DFT results

CuCrOS (space group Pm) (+3.6% shear strain between [010] and [100]) was studied in GGA-PBEsol, where its magnetic moment per atom equals 0.00 μB per atom.

Ba2GaFeO4F2 (space group No. 139) (using the Ba2ScGaO4F2 cell parameters) was studied in GGA-PBE, where its magnetic moment per atom equals 0.47 μB per atom.

tetrataenite (FeNi) (-3% strain along [110], no Poisson relaxation) was studied in GGA-PBE, where its lowest optical phonon frequency at Γ (imaginary shown as negative) equals 211.7 cm^-1.

Fe8Co5Pd3 (space group Cmm2) was studied in GGA-PBE, where its atomic volume equals 12.5 Å3/atom.

Mo4Se5S3 (space group No. 8) (-0.5% uniaxial deformation along [010]) was studied in LAK, where its hole effective mass (harmonic mean over directions) equals 0.855 m0.

Zn2STe (space group No. 156) was studied in mBJ, where its calculated Eg (direct) equals 1.573 eV.

Within PBE+D3(BJ), Sb2Te3 (space group No. 62) is found to have a ΔHf of -0.08 eV atom⁻¹. Measurements on Sb2Te3 (rhombohedral, R-3m) find a formation enthalpy of -56.5 kJ/mol (298 K).

IrNiSi2 (space group No. 25) was studied in GGA-PBE, where its density of electronic states g(E) within roughly 0.4 eV on either side of the Fermi level equals 0.313 states/eV per atom.

Within PW91, ErTlTe2 (space group No. 166) is found to have a max. atomic spin moment ms of 2.541 Bohr magnetons.

Au2Sn (space group P63/mmc) was studied in GGA-PBEsol, where its density of electronic states g(E) within roughly 0.2 eV on either side of the Fermi level equals 0.348 states/eV per atom.

PbCaFeTaO6 (space group No. 216) (at 9 GPa) was studied in GGA-PBE, where its density of electronic states g(E) within roughly 0.2 eV on either side of the Fermi level equals 0.393 states/eV per atom and its spin polarization near EF equals -100 %.

Ta2Ag (space group No. 140) was studied in GGA-PBE, where its lowest optical phonon frequency at Γ (imaginary shown as negative) equals -36.17 cm^-1.